DFT results

| Compound | Space group | Case | Functional | Remark | Result |
|---|---|---|---|---|---|
| CoPtPd2Si4 | Pm | - | WC | - | DOS within ~0.2 eV of E$_F$ 0.276 states/eV per atom |
| IrRe$_3$ | Pm-3m, no. 221 | - | SOGGA | doubtful | DOS within ~0.2 eV of E$_F$ 0.661 states/eV per atom; Fermi-surface average of v$_F$ 5.654 10⁵ m/s |
| NiCoGe | P6$_3$/mmc, no. 194 | - | WC | - | DOS within ~0.2 eV of E$_F$ 0.820 states/eV per atom |
| Ti$_2$NiZn$_5$ | I4/mmm, no. 139 | - | AM05 | - | DOS within ~0.2 eV of E$_F$ 0.703 states/eV per atom |
| Ag | Fm-3m | -1.5% biaxial strain in the (111) plane | PBEsol+D3(BJ) | - | DOS within ~0.2 eV of E$_F$ 0.251 states/eV per atom; Fermi-surface average of v$_F$ 14.48 10⁵ m/s |
| Nb$_3$Au$_2$ | I4/mmm, no. 139 | - | r2SCAN | - | DOS within ~0.2 eV of E$_F$ 0.660 states/eV per atom; G$_H$ 60.44 GPa; Hill-averaged Young's modulus 163.6 GPa; elastic constant C$_{11}$ 253.1 GPa; elastic constant C$_{12}$ 163.7 GPa; elastic constant C$_{13}$ 139.5 GPa |
| BaCaRh$_4$In$_2$ | P2/m, no. 10 | +3.6% biaxial strain in the (001) plane, other dimensions held | PBEsol | - | DOS within ~0.2 eV of E$_F$ 0.768 states/eV per atom; energy relative to the unstrained structure 27.54 meV atom⁻¹; mean in-plane stress σ$_∥$ (positive = tensile) 4.929 GPa |
| LaCoIr | Imma, no. 74 | at 5 GPa | r2SCAN | - | DOS within ~0.2 eV of E$_F$ 0.867 states/eV per atom |
| Ca$_2$Au$_2$Ga$_3$Al | Cm, no. 8 | - | r2SCAN | - | DOS within ~0.2 eV of E$_F$ 0.283 states/eV per atom |
| ZrCrSe4 | P2/m | - | r²SCAN+rVV10+SOC | - | DOS within ~0.2 eV of E$_F$ 0.407 states/eV per atom; highest spin magnetic moment among all atomic sites 2.937 μ_B; maximum absolute site-resolved orbital moment m$_{orb}$ 0.007 μ_B |
| Nb$_3$W$_2$Mo$_3$ | Immm, no. 71 | -1% biaxial strain in the (001) plane | r2SCAN | - | DOS within ~0.2 eV of E$_F$ 0.446 states/eV per atom; energy relative to the unstrained structure 4.256 meV atom⁻¹; mean in-plane stress σ$_∥$ (positive = tensile) -4.303 GPa |
| Zr$_2$Ta$_2$NbRu | C2/m, no. 12 | - | v2-sregTM | - | DOS within ~0.2 eV of E$_F$ 0.816 states/eV per atom |
| ZnPbH$_6$ | R-3m, no. 166 | - | r2SCAN | - | DOS within ~0.2 eV of E$_F$ 0.179 states/eV per atom |
| Y3FeIn | Pm-3m | - | PBEsol+SOC | - | DOS within ~0.2 eV of E$_F$ 0.810 states/eV per atom |
| Hf$_3$Cr$_2$C$_4$N | R3m, no. 160 | - | HSE06 | doubtful: the result may owe much to the strain of another method's geometry | DOS within ~0.2 eV of E$_F$ 0.131 states/eV per atom; electron spin polarization in an energy window around E$_F$ 33.60 % |
| alpha-TiAu | - | +2% biaxial strain in the (001) plane, other dimensions held | r2SCAN | - | DOS within ~0.2 eV of E$_F$ 0.532 states/eV per atom; Fermi-surface average of v$_F$ 3.992 10⁵ m/s; energy relative to the unstrained structure 12.41 meV atom⁻¹; mean in-plane stress σ$_∥$ (positive = tensile) 5.988 GPa |